Computed values

According to r2SCAN, ZnAlPS (R3m) has a formation energy from the elements of -0.88 eV/atom. At the PBEsol level, MnFe2Co2 (P-1) shows a formation energy from the elements of 0.06 eV/atom. According to vdW-DF-C09, orthorhombic Sr2Ca2S3O (Imm2) has a formation energy from the elements of -2.54 eV/atom. According to LDA, InGaS2 (C2/c) (remark: doubtful: it includes the strain energy of another functional's geometry) has a formation energy from the elements of -0.63 eV/atom. At the PET-MAD-S 1.6 (machine-learned potential) level, hexagonal Mg3ZnAl3 (P6_3/m) shows a formation energy from the elements of 0.01 eV/atom. At the r2SCAN level, monoclinic ordered Ta1.5Nb1.5S4 (Pm) shows a formation energy from the elements of -1.23 eV/atom. According to MACE-MPA-0 (machine-learned potential), cubic Ni6BSn2 (Fm-3m) has a formation energy from the elements of -0.23 eV/atom. At the vdW-DF3-opt1 level, hexagonal NbMoRuC (P-6m2) (remark: doubtful: it includes the strain energy of another functional's geometry) shows a formation energy from the elements of -0.20 eV/atom. According to LDA, monoclinic ordered Sn0.75Si1.25GeC (Cm) (remark: doubtful: it includes the strain energy of another functional's geometry) has a formation energy from the elements of 0.30 eV/atom. At the WC level, trigonal SrMgO2 (P3_121) shows a formation energy from the elements of -2.78 eV/atom. According to mBEEF, orthorhombic Sc5HfZn6 (Cmmm) (remark: doubtful: it includes the strain energy of another functional's geometry) has a formation energy from the elements of -0.37 eV/atom. At the GAM level, In5AlN4P2 (P3m1) (remark: doubtful: it includes the strain energy of another functional's geometry) shows a formation energy from the elements of 0.31 eV/atom. According to MACE-MPA-0 (machine-learned potential), monoclinic Hf3Ta3W2C8 (P2/m) has a formation energy from the elements of -0.62 eV/atom. According to PBEsol, monoclinic Mo2P3 (C2/m) has a formation energy from the elements of -0.60 eV/atom. According to LDA, monoclinic Ta5Ru (C2/m) (remark: doubtful: it includes the strain energy of another functional's geometry) has a formation energy from the elements of -0.18 eV/atom. At the PBEsol level, Ba4SnGe3O12 (P1) shows a formation energy from the elements of -2.33 eV/atom.